First-principles data

| Compound | Symmetry | System | Method | Median phonon mean free path for heat conduction [nm] | v$_{median}$ of heat-carrying phonons [km s⁻¹] | κ-weighted median phonon relaxation time [ps] |
|---|---|---|---|---|---|---|
| Mn3B7O13F | R3c | at 600 K | r2SCAN+U | 46 | 4.2 | 7.5 |
| Ni$_3$VO$_4$(AsO$_4$) | C2/m, no. 12 | for T = 600 K | r2SCAN+U | 34 | 3.6 | 9.5 |
| akimotoite (MgSiO$_3$) | - | for T = 600 K | r2SCAN | 16 | 5.5 | 2.5 |
| CsCd$_4$As$_3$ | P4/mmm, no. 123 | for T = 300 K | r2SCAN+rVV10 | 13 | 1.5 | 10 |
| AgReO4 | I41/a | at 300 K | r2SCAN | 2.0 | 1.3 | 1.7 |
| YScIrO6 | P-31c | at 600 K | r2SCAN | 23 | 2.8 | 6.7 |
| BaGe$_4$O$_9$ | P321, no. 150 | for T = 300 K | r2SCAN | 25 | 2.3 | 9.3 |
| Ca$_4$N$_2$S | Cmcm, no. 63 | for T = 600 K | r2SCAN | 6.0 | 3.4 | 1.8 |
| breathing pyrochlore CuGaCr$_4$S$_8$ | - | for T = 600 K | r2SCAN | 88 | 3.2 | 26 |
| HgCd$_2$Te$_3$ | Cc, no. 9 | for T = 300 K | r2SCAN+rVV10 | 37 | 1.4 | 26 |
| CdZnGe2As4 | I-4 | at 600 K | r2SCAN | 100 | 2.3 | 42 |
| InAlS$_3$ | Cmc2$_1$, no. 36 | for T = 300 K | r2SCAN+rVV10 | 30 | 2.5 | 8.9 |